1. HfGeO4 (space group Pmmm): PET-OMAD-S (machine-learned potential) G_Hill 72.03 GPa, E_VRH 193.9 GPa, Poisson's ratio (Voigt–Reuss–Hill average) 0.346, longitudinal acoustic velocity (polycrystalline average) 6.223 km/s, polycrystalline shear wave velocity 3.019 km/s, θD from the mean sound velocity 453.7 K
2. Y2SSeH2 (space group P-3m1, #164): HSE06 hybrid DFT calculated bandgap energy 2.8 eV
3. La2Y2PSbBi2 (space group P2/m, #10): r²SCAN+SOC density of states N(E) averaged over approximately EF ± 0.2 eV 0.146 states/eV per atom
4. SnPdLuLi (space group F-43m, #216): DFT-LDA average electron effective mass 0.54 m_0
5. LaSi2NbO8 (space group I-4m2, #119): HSE06 hybrid DFT calculated bandgap energy 3.8 eV
6. SnLa2BaO6 (space group R3, #146), uniaxially strained by +1.5% along [0001]: HSE06 hybrid DFT calculated direct band gap 5.001 eV
7. Zr3B4 (space group Immm, #71): PET-OMAD-S (machine-learned potential) E_f -0.9 eV per atom
8. Cu4ScLuO8 (space group I-4, #82): DFT (PBEsol) incompressibility 182 GPa
9. GaCuBa (space group P4/nmm, #129): r2SCAN meta-GGA (remark: doubtful: it relaxed to a cell whose proportions differ from the given one's by over 8%) (ρλ)_c 23.68 10⁻¹⁶ Ω m²
10. AlWTi2 (space group Fm-3m, #225): HSE06 hybrid DFT E_f -0.3 eV per atom
11. Sn2CN4 (space group Aea2), -1.2% uniaxial strain along [001]: DD-RSH-CAM calculated bandgap energy 3.9 eV
12. GaIn2Ru6Nb3 (space group Immm, #71): DFT (PBEsol) longitudinal acoustic velocity (polycrystalline average) 5.988 km/s, polycrystalline shear wave velocity 3.186 km/s, θD from the mean sound velocity 427.5 K
13. 2H-TaS2, uniaxially strained by -1.5% along [1-100]: rev-vdW-DF2 density of states N(E) averaged over approximately EF ± 0.2 eV 0.771 states/eV per atom, strain energy 2.357 meV per atom, uniaxial normal stress (compression negative) -2.749 GPa
14. Zn3CdMg2Se6 (space group P3m1, #156), in the Mg2CdZn3S6 lattice: HSE06 hybrid DFT calculated bandgap energy 2.8 eV
15. HgZn2YMg (space group I-4m2, #119): r²SCAN-L E_f -0.3 eV per atom
16. AlNi2Si (space group Fm-3m, #225): r2SCAN meta-GGA lowest optical-branch frequency at the BZ center (negative for an imaginary mode) 160.1 cm⁻¹